DFT results

formula; case; method; remark; charge state with the lowest formation energy at every Fermi level in the Si₀.₅Ge₀.₅ gap [e]
interstitial oxygen near the SiO₂-on-Si₀.₅Ge₀.₅(001) interface, Si₀.₅Ge₀.₅ strained to Si; 0.3 Å from interface 1 in a-SiO₂, bonded to 2 Si for q = 0 and to 2 Si for q = -2; DFT (r2SCAN); "one site in one model; shallow levels aren't counted"; 0.00